Sc2InGaO6 (space group P-3m1, trigonal) (-2% uniaxial deformation along [0001]) was studied in MACE-MPA-0 (machine-learned potential), where its strain energy equals 3.251 meV/atom and its uniaxial stress (tension positive) equals -4.136 GPa.
VCoGe (space group P63/mmc, hexagonal) (-2.4% biaxial strain parallel to (0001), zero out-of-plane strain) was studied in AM05, where its strain energy equals 26.26 meV/atom and its average in-plane stress (σ_xx + σ_yy)/2 (tensile > 0) equals -15.25 GPa.
Within AM05, L12 Ag3In (-0.5% uniaxial deformation along [111]) (remark: doubtful: the k-mesh, or the interpolation on it, may be too coarse) is found to have a strain energy of 0.055 meV/atom and a uniaxial stress (tension positive) of -0.297 GPa.
ZrSn2S5Se (space group P3m1, trigonal) ((0001) in-plane biaxial strain of +0.8%) was studied in PET-OMat-S+D3(BJ) (machine-learned potential), where its strain energy equals 1.348 meV/atom and its average in-plane stress (σ_xx + σ_yy)/2 (tensile > 0) equals 1.176 GPa.
Within GFN1-xTB (tight binding), 2H-WS2 (space group P63/mmc, hexagonal) (under uniaxial strain of +3% in the [11-20] direction, other dimensions fixed) (remark: doubtful: it relaxed to a cell whose proportions differ from the given one's by over 8%) is found to have a strain energy of 9.035 meV/atom and a uniaxial stress (tension positive) of 5.418 GPa.
Within DFT-LDA, delafossite CuAlO2 (space group R-3m, rhombohedral) ((10-10) in-plane biaxial strain of +1%) is found to have a strain energy of 3.073 meV/atom and an average in-plane stress (σ_xx + σ_yy)/2 (tensile > 0) of 5.045 GPa.
Within PET-OMAD-S (machine-learned potential), Rb2TeO3 (space group P321, trigonal) ((0001) in-plane biaxial strain of -1.5%) is found to have a strain energy of 1.827 meV/atom and an average in-plane stress (σ_xx + σ_yy)/2 (tensile > 0) of -0.859 GPa.
calcium ferrite-type SrIn2O4 (+1.2% uniaxial deformation along [001]) was studied in PET-MAD-S 1.6+D3(BJ) (machine-learned potential), where its strain energy equals 1.115 meV/atom and its uniaxial stress (tension positive) equals 2.250 GPa.